Q: What does PBEsol+D3(BJ) give for a sheet of CaMgSbI?
A: The electron affinity is 3.73 eV.

Q: What does mTASK give for the (010) facet of Pb2HgS3 [C2/m, no. 12] (14.8 Å slab)?
A: The electron affinity is 3.53 eV.

Q: What does DFT-LDA give for a (10-10) slab of triberyllium dinitride (roughly 7 angstroms thick)?
A: The electron affinity is 1.63 eV.

Task: estimate the GGA-PBEsol result for the (100) surface of Rb2TiCl4Br2 [I4/mmm] (10.7 Å film).
Answer: electron affinity 4.84 eV

Q: What does HSE06+D3(BJ) give for a 2D sheet of Re2SSeTe2 [P-1, no. 2] (2-layer slab)?
A: The electron affinity is 3.90 eV.

Task: estimate the TASK result for a 2D sheet of RhTeBr [C2/m, no. 12] (3-layer slab).
Answer: electron affinity 4.02 eV

Task: estimate the r²SCAN result for the (110) facet of dilithium metasilicate [Cmc2_1, no. 36] (4.7 Å slab).
Answer: electron affinity 1.39 eV

Q: What does GGA-PBEsol give for a (010) slab of Al2Si2O7 (thickness t ≈ 12 Å (ordered-cell indices), Ga substitution at the outermost Al sites)?
A: The electron affinity is 3.43 eV.

Q: What does GGA-PBEsol give for the (110) surface of KNaPdSe2 [Cmc21] (10.7 Å film)?
A: The electron affinity is 3.66 eV.

Q: What does GGA-PBEsol give for the (100) surface of Sr2ZnPBi [Cmc21] (8.8 Å film)?
A: The electron affinity is 2.92 eV.

Q: What does r2SCAN+rVV10 give for a sheet of Bi2SSeI2 [Pm] (1 layer) (remark: doubtful)?
A: The electron affinity is 4.39 eV.

Q: What does HSE give for the (111) facet of thallous chloroplatinate [Fm-3m, no. 225] (11.2 Å slab)?
A: The electron affinity is 4.50 eV.